Relaxed structures from a DFT study of interstitial Cu at the Ga core of the Frank partial of vacancy type in GaAs (F-43m)

They can include metastable forms and reference structures, such as a clean host or a free molecule. Learned potentials proposed many of the starting structures, and made any amorphous part.

The defect in the dipole's cell (As308CuGa308, net moment 1 μB), relaxed in r2SCAN:
617
Lattice="21.3215 -21.2769 -1.8854 20.0624 21.2769 1.9412 0 0 16.0337" pbc="T T T"
Ga 26.29 -11.037 0.032
As 26.295 -8.579 0.039
Ga 28.546 -7.62 0.011
As 33.074 -7.462 0.035
Ga 7.864 -6.639 0.042
As 28.531 -5.212 0.026
Ga 24.002 -4.535 0.046
As 7.913 -4.17 0.032
Ga 30.584 -3.902 0.025
As 35.292 -3.745 0.047
Ga 10.277 -3.617 -0.031
Ga 3.354 -2.956 0.029
As 24.046 -2.105 0.037
Ga 26.312 -1.259 -0.005
As 3.497 -0.471 0.042
As 37.72 -0.358 0.045
As 19.109 -18.342 0.087
Ga 21.496 -17.578 0.092
As 21.585 -15.115 0.072
Ga 23.942 -14.335 0.061
Ga 16.949 -14.098 0.075
As 23.971 -11.872 0.052
As 17.002 -11.635 0.07
Ga 19.348 -10.948 0.066
Ga 12.427 -10.401 0.074
As 19.378 -8.5 0.065
As 12.443 -7.948 0.089
Ga 21.7 -7.754 0.057
Ga 14.812 -7.391 0.06
Ga 35.28 -6.274 0.051
As 21.705 -5.312 0.06
As 14.842 -4.961 0.063
Ga 17.187 -4.331 0.072
Ga 37.647 -2.856 0.054
As 17.227 -1.913 0.097
Ga 19.536 -1.173 0.08
Ga 12.699 -0.597 0.098
Ga 14.956 2.107 0.221
As 12.6 1.734 0.875
Ga 9.474 7.565 1.791
As 7.359 6.184 1.942
As 14.098 7.64 1.92
As 9.535 10.024 1.882
As 16.311 11.018 1.949
Ga 11.689 11.324 1.916
Ga 27.46 -14.288 2.038
As 27.475 -11.785 2.044
Ga 29.689 -10.624 2.021
As 29.764 -8.159 2.039
Ga 25.156 -7.758 2.046
Ga 31.897 -6.792 2.045
As 25.157 -5.305 2.047
Ga 27.431 -4.401 2.028
As 31.893 -4.268 2.045
As 4.505 -3.835 2.032
Ga 6.893 -3.166 2.034
Ga 34.065 -2.958 2.044
As 27.575 -1.96 1.987
As 7.171 -0.652 2.024
As 34.102 -0.319 2.035
Ga 4.813 0.318 2.021
Ga 38.956 0.455 2.049
Ga 31.957 1.006 2.003
As 22.981 1.179 2.048
Ga 25.29 1.95 2.024
As 4.968 2.82 2.011
As 32.161 3.493 2
Ga 7.375 3.608 2.019
Ga 34.551 4.039 2.015
As 25.295 4.358 2.02
As 18.537 4.52 2.048
Ga 27.637 4.93 2.011
Ga 20.824 5.302 2.031
As 34.653 6.523 2.008
As 27.72 7.363 1.999
As 20.845 7.741 1.995
Ga 30.096 7.872 1.996
Ga 23.158 8.479 1.997
Ga 16.34 8.576 1.964
As 30.121 10.327 1.993
As 23.187 10.923 1.982
Ga 25.526 11.605 1.986
Ga 18.615 11.862 1.964
As 25.562 14.052 1.976
As 18.64 14.318 1.953
Ga 20.979 15.103 1.965
As 21.047 17.563 1.957
As 22.681 -18.406 2.101
Ga 17.945 -17.487 2.09
As 25.119 -15.146 2.069
As 18.067 -15.008 2.079
Ga 20.428 -14.273 2.077
As 20.483 -11.81 2.069
As 13.547 -11.33 2.068
Ga 22.82 -11.04 2.059
Ga 15.901 -10.712 2.073
As 22.846 -8.582 2.058
As 15.922 -8.264 2.075
As 8.957 -7.565 2.054
Ga 18.27 -7.622 2.07
Ga 11.307 -6.963 2.064
As 18.292 -5.187 2.076
As 11.322 -4.48 2.071
Ga 20.605 -4.453 2.066
Ga 13.73 -4.116 2.07
As 20.669 -2.017 2.069
As 13.7 -1.722 2.081
Ga 22.971 -1.249 2.058
Ga 16.077 -1.08 2.091
As 16.255 1.31 2.099
Ga 18.521 2.091 2.069
Ga 13.996 5.248 2.127
Cu 29.581 -0.768 2.251
As 11.57 4.738 2.537
As 12.744 1.495 3.39
As 10.851 6.874 3.665
Ga 12.904 8.259 3.902
As 12.904 10.687 3.916
As 15.157 14.239 3.94
As 17.509 17.595 3.947
As 19.972 20.876 3.948
Ga 26.282 -11.027 4.049
As 12.448 -7.934 4.045
Ga 28.531 -7.554 4.036
As 33.098 -7.514 4.023
As 35.295 -3.749 4.044
Ga 3.355 -2.959 4.028
Ga 26.361 -1.245 4.022
As 3.502 -0.475 4
Ga 1.165 0.398 3.995
Ga 35.373 0.518 4.044
As 30.557 0.607 4.03
As 26.375 1.14 4.041
Ga 15.04 2.106 4.033
As 8.552 2.613 4.047
As 35.624 3.053 4.026
Ga 3.75 3.654 3.997
As 28.731 4.131 4.036
As 21.914 4.45 4.041
Ga 31.116 4.504 4.013
Ga 24.221 5.189 4.044
Ga 17.431 5.342 4.049
As 31.209 6.956 4.004
Ga 33.577 7.489 4.014
As 24.271 7.62 4.001
As 17.44 7.775 3.989
Ga 26.608 8.278 3.983
Ga 19.735 8.584 4
As 26.64 10.711 3.984
As 19.749 11.032 3.976
Ga 29.013 11.253 3.997
Ga 15.137 11.76 3.952
Ga 22.075 11.796 3.983
As 22.12 14.253 3.972
Ga 24.473 14.969 3.982
Ga 17.472 15.125 3.955
Ga 19.876 18.398 3.956
As 19.11 -18.342 4.099
Ga 21.497 -17.58 4.106
As 21.584 -15.116 4.085
Ga 23.941 -14.336 4.076
Ga 16.958 -14.09 4.08
As 23.967 -11.87 4.066
As 17.008 -11.629 4.075
Ga 19.354 -10.942 4.074
Ga 12.436 -10.387 4.058
As 26.296 -8.563 4.053
As 19.385 -8.495 4.072
Ga 21.707 -7.75 4.063
Ga 14.813 -7.369 4.086
Ga 7.856 -6.636 4.058
Ga 35.283 -6.283 4.055
As 21.714 -5.306 4.066
As 28.519 -5.143 4.056
As 14.838 -4.933 4.097
Ga 24.012 -4.529 4.052
Ga 17.189 -4.326 4.082
As 7.898 -4.163 4.063
Ga 30.615 -3.902 4.083
Ga 37.647 -2.854 4.061
As 24.086 -2.098 4.062
As 17.244 -1.908 4.076
Ga 19.558 -1.169 4.07
Ga 12.704 -0.79 4.139
As 37.718 -0.356 4.051
Ga 8.245 0.112 4.149
As 19.561 1.262 4.098
Ga 21.861 2.016 4.056
As 15.17 4.498 4.09
Ga 10.266 -3.642 4.177
Ga 11.027 3.087 4.253
Ga 29.987 -1.669 4.73
As 10.348 -1.224 4.818
Ga 28.566 1.849 4.803
Ga 9.559 7.322 5.789
As 9.598 9.868 5.837
As 7.347 6.146 5.904
As 13.996 7.514 5.94
Ga 11.698 11.277 5.914
As 27.488 -11.804 6.041
Ga 29.714 -10.67 5.963
As 29.774 -8.197 6.012
Ga 31.939 -6.893 6.043
As 4.469 -3.85 6.041
As 34.123 -0.346 6.038
Ga 4.664 0.339 6.031
Ga 25.222 1.906 6.048
As 4.951 2.821 6
As 32.182 3.504 6.01
Ga 7.375 3.599 6.019
Ga 34.56 4.058 6.026
As 25.342 4.338 6.03
Ga 27.667 5.071 6.022
Ga 20.808 5.29 6.045
As 34.664 6.537 6.022
As 27.708 7.466 6.009
As 20.857 7.732 6
Ga 30.103 7.891 6.01
Ga 16.251 8.509 5.982
Ga 23.168 8.48 6.003
As 30.131 10.342 6.004
As 23.188 10.921 5.989
As 16.285 10.972 5.963
Ga 25.531 11.585 5.995
Ga 18.593 11.84 5.976
As 25.561 14.038 5.989
As 18.63 14.303 5.963
Ga 20.971 15.095 5.972
As 21.045 17.558 5.962
As 22.692 -18.405 6.114
Ga 17.938 -17.487 6.099
As 25.137 -15.147 6.077
As 18.062 -15.007 6.088
Ga 20.422 -14.274 6.087
Ga 27.494 -14.31 6.051
As 20.479 -11.811 6.079
As 13.539 -11.307 6.077
Ga 22.813 -11.04 6.071
Ga 15.901 -10.724 6.079
As 22.839 -8.584 6.069
As 15.926 -8.281 6.078
Ga 25.147 -7.762 6.058
As 8.971 -7.572 6.06
Ga 18.271 -7.625 6.078
Ga 11.356 -7.091 6.077
As 25.135 -5.314 6.062
As 18.294 -5.191 6.082
As 11.408 -4.664 6.085
Ga 20.608 -4.457 6.073
Ga 27.385 -4.387 6.064
As 31.964 -4.43 6.056
Ga 13.744 -4.012 6.104
Ga 6.835 -3.167 6.064
Ga 34.074 -3.01 6.056
As 20.665 -2.024 6.082
As 27.6 -1.958 6.053
As 13.851 -1.568 6.146
Ga 22.981 -1.262 6.082
Ga 16.201 -1.037 6.093
As 6.922 -0.637 6.085
Ga 38.965 0.453 6.058
Ga 32.009 1.005 6.069
As 22.942 1.166 6.06
As 16.056 1.365 6.138
Ga 18.388 2.106 6.085
As 18.508 4.532 6.073
Ga 13.898 5.067 6.076
As 12.107 3.426 6.387
Ga 29.964 -1.679 7.328
As 10.378 -1.188 7.344
Ga 28.606 1.836 7.274
As 10.706 6.856 7.846
Ga 12.834 8.19 7.938
As 12.878 10.649 7.937
Ga 26.293 -11.03 8.05
Ga 28.547 -7.584 8.03
As 7.913 -4.17 8.049
Ga 30.588 -3.894 8.018
Ga 10.277 -3.618 7.987
Ga 3.354 -2.956 8.046
Ga 8.331 0.208 7.965
Ga 1.162 0.399 8.035
As 30.558 0.545 8.003
Ga 35.362 0.511 8.048
As 26.4 1.16 8.048
As 8.584 2.82 8.047
As 35.62 3.048 8.031
Ga 3.769 3.654 8.006
As 28.741 4.133 8.004
As 21.921 4.449 8.044
Ga 31.127 4.506 8.017
Ga 24.225 5.189 8.016
As 31.212 6.958 8.016
Ga 33.575 7.506 8.023
As 24.268 7.62 8.013
As 17.448 7.775 7.983
Ga 26.607 8.275 8.033
Ga 19.741 8.581 7.993
As 26.637 10.707 8.011
As 19.75 11.029 7.981
Ga 29.008 11.25 8.008
Ga 15.112 11.746 7.958
Ga 22.073 11.791 7.989
As 15.147 14.233 7.952
As 22.111 14.246 7.98
Ga 24.46 14.958 7.987
Ga 17.466 15.123 7.963
As 17.509 17.596 7.955
Ga 19.881 18.401 7.964
As 19.997 20.879 7.955
As 19.107 -18.342 8.105
Ga 21.494 -17.577 8.109
As 21.585 -15.115 8.089
Ga 23.943 -14.333 8.078
Ga 16.948 -14.097 8.092
As 23.973 -11.87 8.07
As 17.003 -11.633 8.087
Ga 19.349 -10.945 8.083
Ga 12.428 -10.4 8.094
As 26.3 -8.57 8.055
As 19.382 -8.496 8.082
As 12.445 -7.947 8.107
Ga 21.705 -7.748 8.075
As 33.095 -7.504 8.073
Ga 14.814 -7.389 8.077
Ga 7.864 -6.639 8.059
Ga 35.282 -6.28 8.072
As 21.714 -5.303 8.078
As 28.511 -5.167 8.062
As 14.846 -4.959 8.08
Ga 24.013 -4.524 8.074
Ga 17.192 -4.329 8.088
As 35.294 -3.748 8.073
Ga 37.646 -2.855 8.072
As 24.129 -2.091 8.087
As 17.241 -1.911 8.111
Ga 19.554 -1.175 8.092
Ga 26.418 -1.219 8.104
Ga 12.698 -0.596 8.114
As 3.497 -0.471 8.059
As 37.713 -0.357 8.061
As 19.566 1.256 8.059
Ga 21.864 2.014 8.064
As 15.112 4.514 8.119
Ga 17.387 5.345 8.082
Ga 14.954 2.111 8.236
Ga 10.73 4.351 8.162
As 12.598 1.734 8.889
Ga 9.473 7.563 9.806
As 14.096 7.644 9.943
As 9.534 10.02 9.896
Ga 11.7 11.296 9.946
Ga 29.688 -10.621 10.033
As 4.505 -3.834 10.049
As 7.171 -0.652 10.041
As 34.075 -0.313 10.049
Ga 4.813 0.318 10.038
Ga 31.894 0.993 10.035
As 4.968 2.82 10.027
As 32.159 3.48 10.025
Ga 7.375 3.607 10.036
Ga 34.543 4.036 10.032
As 25.299 4.361 10.042
Ga 27.644 4.925 10.033
Ga 20.823 5.303 10.044
As 7.359 6.183 9.958
As 34.653 6.522 10.026
As 27.724 7.359 10.019
As 20.844 7.742 10.01
Ga 30.099 7.871 10.023
Ga 23.158 8.48 10.012
Ga 16.339 8.576 9.981
As 30.122 10.326 10.015
As 23.187 10.923 9.998
As 16.31 11.018 9.967
Ga 25.526 11.605 10.005
Ga 18.614 11.862 9.981
As 25.562 14.052 9.994
As 18.639 14.319 9.971
Ga 20.978 15.103 9.982
As 21.046 17.563 9.975
As 22.68 -18.406 10.118
Ga 17.938 -17.49 10.107
As 25.119 -15.146 10.085
As 18.062 -15.012 10.095
Ga 20.424 -14.277 10.094
Ga 27.46 -14.287 10.054
As 20.479 -11.815 10.086
As 27.475 -11.785 10.06
As 13.544 -11.338 10.086
Ga 22.815 -11.045 10.076
Ga 15.897 -10.717 10.09
As 22.84 -8.589 10.076
As 15.921 -8.267 10.093
As 29.761 -8.156 10.051
Ga 25.149 -7.768 10.064
As 8.957 -7.565 10.071
Ga 18.269 -7.624 10.087
Ga 11.306 -6.963 10.081
Ga 31.894 -6.786 10.051
As 25.143 -5.32 10.074
As 18.293 -5.188 10.092
As 11.322 -4.481 10.088
Ga 20.606 -4.454 10.084
Ga 27.396 -4.387 10.086
As 31.881 -4.269 10.051
Ga 13.73 -4.116 10.085
Ga 6.893 -3.165 10.05
Ga 34.052 -2.95 10.061
As 20.678 -2.018 10.086
As 27.652 -1.969 10.13
As 13.699 -1.722 10.093
Ga 22.984 -1.252 10.08
Ga 16.075 -1.079 10.099
Ga 38.952 0.455 10.064
As 22.987 1.177 10.069
As 16.254 1.311 10.112
Ga 25.296 1.954 10.063
Ga 18.52 2.091 10.082
As 18.536 4.521 10.062
Ga 13.995 5.251 10.145
As 11.57 4.738 10.555
As 12.743 1.495 11.405
As 10.85 6.875 11.682
Ga 29.537 -1.702 11.833
Ga 12.905 8.256 11.931
As 33.081 -7.479 12.05
Ga 3.355 -2.959 12.045
Ga 26.31 -1.263 12.042
As 3.502 -0.475 12.017
Ga 1.164 0.397 12.011
As 30.528 0.492 12.028
Ga 35.364 0.513 12.045
Ga 15.04 2.106 12.048
As 35.617 3.046 12.041
Ga 3.749 3.653 12.013
Ga 31.114 4.472 12.042
As 31.206 6.932 12.029
Ga 33.57 7.479 12.032
As 24.269 7.624 12.017
As 17.439 7.775 12.006
Ga 26.609 8.275 12.002
Ga 19.735 8.584 12.016
As 12.907 10.683 11.953
As 26.64 10.709 12.002
As 19.749 11.032 11.992
Ga 29.013 11.253 12.015
Ga 15.138 11.76 11.972
Ga 22.074 11.796 11.999
As 15.158 14.238 11.963
As 22.12 14.253 11.989
Ga 24.473 14.969 11.999
Ga 17.472 15.125 11.974
As 17.509 17.595 11.964
Ga 19.875 18.398 11.974
As 19.97 20.876 11.964
As 19.108 -18.344 12.114
Ga 21.495 -17.582 12.122
As 21.582 -15.119 12.101
Ga 23.938 -14.34 12.093
Ga 16.942 -14.109 12.097
As 23.963 -11.876 12.083
As 16.998 -11.644 12.092
Ga 19.345 -10.953 12.091
Ga 26.277 -11.037 12.067
Ga 12.433 -10.393 12.075
As 26.285 -8.579 12.07
As 19.377 -8.504 12.09
As 12.445 -7.938 12.061
Ga 21.7 -7.758 12.082
Ga 28.519 -7.583 12.053
Ga 14.81 -7.372 12.102
Ga 7.856 -6.634 12.074
Ga 35.28 -6.274 12.073
As 21.704 -5.315 12.087
As 28.513 -5.188 12.077
As 14.835 -4.936 12.113
Ga 24.002 -4.543 12.08
Ga 17.185 -4.328 12.097
As 7.898 -4.162 12.08
Ga 30.56 -3.86 12.072
As 35.288 -3.744 12.06
Ga 37.643 -2.854 12.076
As 24.047 -2.112 12.11
As 17.231 -1.91 12.085
Ga 19.54 -1.167 12.074
As 37.713 -0.356 12.068
As 26.376 1.126 12.075
As 19.555 1.263 12.112
Ga 21.854 2.019 12.069
As 8.553 2.613 12.064
As 28.728 4.103 12.056
As 15.17 4.498 12.107
As 21.911 4.453 12.055
Ga 24.217 5.195 12.059
Ga 17.431 5.342 12.065
Ga 10.266 -3.642 12.194
Ga 12.704 -0.789 12.154
Ga 8.245 0.112 12.166
Ga 11.027 3.087 12.27
As 10.348 -1.223 12.834
Ga 28.597 1.806 12.801
Ga 9.559 7.324 13.805
As 9.599 9.873 13.85
As 7.347 6.147 13.92
Ga 11.69 11.3 13.94
Ga 29.72 -10.675 13.978
As 29.78 -8.199 14.025
Ga 31.903 -6.805 14.049
Ga 4.665 0.339 14.047
Ga 31.947 0.862 14.02
As 4.951 2.821 14.017
As 32.149 3.404 14.035
Ga 7.375 3.6 14.036
Ga 34.524 4.018 14.044
As 25.332 4.342 14.044
Ga 27.662 5.055 14.036
As 34.645 6.506 14.038
As 13.999 7.509 13.964
As 27.707 7.453 14.025
As 20.857 7.733 14.016
Ga 30.101 7.883 14.025
Ga 16.252 8.507 14.001
Ga 23.167 8.482 14.019
As 30.129 10.336 14.02
As 23.188 10.923 14.005
As 16.287 10.971 13.983
Ga 25.531 11.586 14.011
Ga 18.594 11.839 13.993
As 25.561 14.039 14.005
As 18.631 14.303 13.981
Ga 20.972 15.095 13.989
As 21.045 17.558 13.979
As 22.692 -18.405 14.13
Ga 17.939 -17.488 14.114
As 25.137 -15.148 14.094
As 18.06 -15.009 14.104
Ga 20.421 -14.275 14.103
Ga 27.494 -14.311 14.068
As 20.478 -11.813 14.096
As 27.49 -11.805 14.057
As 13.533 -11.318 14.092
Ga 22.813 -11.041 14.087
Ga 15.895 -10.732 14.095
As 22.841 -8.583 14.086
As 15.92 -8.288 14.095
Ga 25.15 -7.758 14.075
As 8.97 -7.572 14.076
Ga 18.264 -7.631 14.095
Ga 11.355 -7.092 14.093
As 25.152 -5.308 14.081
As 18.284 -5.198 14.099
As 11.407 -4.664 14.101
Ga 20.595 -4.463 14.091
Ga 27.411 -4.373 14.077
As 31.913 -4.295 14.052
Ga 13.742 -4.013 14.12
As 4.469 -3.85 14.058
Ga 6.835 -3.166 14.081
Ga 34.082 -2.969 14.067
As 20.615 -2.028 14.093
As 27.713 -1.942 14.067
Ga 22.91 -1.256 14.089
Ga 16.197 -1.037 14.108
As 6.922 -0.636 14.102
As 34.134 -0.349 14.061
Ga 38.965 0.452 14.072
As 22.928 1.171 14.074
Ga 25.209 1.913 14.059
Ga 18.385 2.106 14.101
As 18.507 4.532 14.089
Ga 13.9 5.063 14.097
Ga 20.806 5.291 14.061
As 13.849 -1.569 14.162
As 16.053 1.364 14.154
As 12.106 3.425 14.405
Ga 28.581 1.818 15.278
As 10.379 -1.187 15.361
Ga 29.581 -1.735 15.842
As 10.704 6.86 15.862
Ga 8.331 0.208 15.981
As 26.375 1.13 16.044
As 35.62 3.045 16.048
Ga 3.769 3.653 16.022
As 28.724 4.112 16.024
Ga 31.11 4.48 16.015
Ga 24.221 5.193 16.031
As 31.205 6.938 16.027
Ga 33.567 7.493 16.035
As 24.266 7.622 16.029
As 17.45 7.773 16.001
Ga 12.832 8.195 15.955
Ga 26.605 8.273 16.044
Ga 19.743 8.58 16.011
As 12.875 10.657 15.953
As 26.636 10.706 16.026
As 19.751 11.028 15.998
Ga 29.007 11.25 16.022
Ga 15.112 11.749 15.975
Ga 22.074 11.791 16.007
As 15.146 14.236 15.968
As 22.112 14.246 15.997
Ga 24.46 14.958 16.003
Ga 17.466 15.123 15.98
As 17.508 17.596 15.97
Ga 19.881 18.401 15.98
As 19.997 20.879 15.971
Ga 1.162 0.399 16.051
As 30.519 0.499 16.059
Ga 35.375 0.514 16.066
As 19.559 1.257 16.076
Ga 21.855 2.018 16.079
As 8.583 2.821 16.064
As 15.115 4.508 16.137
As 21.917 4.451 16.06
Ga 17.389 5.343 16.1
Ga 10.729 4.353 16.178
